Simulation summary

With SCAN, we obtain for intermetallic RuPt$_2$Ni in P4/mmm (-1.2% uniaxial strain along [110]) (remark: doubtful) a mean Fermi velocity of 3.036 10⁵ m/s.
With DFT (LDA), we obtain for intermetallic NiCuAl$_2$ in P4/mmm a volume of 11.9 Å³/atom.
With DFT-PBEsol, we obtain for WSi$_3$O$_8$ in C2 (remark: doubtful: a missing or small moment may come from starting with too little spin, or none) a formation energy of -2.47 eV/atom.
With MACE-MPA-0+D3(BJ) (machine-learned potential), we obtain for ordered CuIn$_{0.5}$Ga$_{0.5}$O$_2$ in P$\bar{3}$m1 an elastic constant C44 of 24.26 GPa, a Poisson's ratio (Hill average) of 0.355, a longitudinal speed of sound in a polycrystal of 5.535 km/s, a transverse speed of sound in a polycrystal of 2.623 km/s and an elastic Debye temperature of 377.2 K.
Calculations on palladium platinum cobalt oxide (PdPtCo$_2$O$_4$) in C2/m with PET-OMAD-S (machine-learned potential) yield a volume of 10.1 Å³/atom.
With DFT (LDA), we obtain for cubic BaCl2 in Fm-3m (remark: doubtful: it includes the strain energy of another functional's geometry) an energy relative to the P-62m structure of 3.50 meV/atom.
With DFT-PBEsol, we obtain for sodium yttrium copper sulfide (NaY$_2$CuS$_4$) in Cmcm (+1.5% uniaxial strain along [001], other dimensions held) a mean distance to the nearest neighbour of 2.539 Å, a shortest distance from Y to its first shell of neighbours of 2.687 Å and a longest distance from Y to its first shell of neighbours of 2.770 Å.
With DFT-PBE, we obtain for CdZn3S2Se2 in Cmm2 a computed smallest direct gap of 1.176 eV.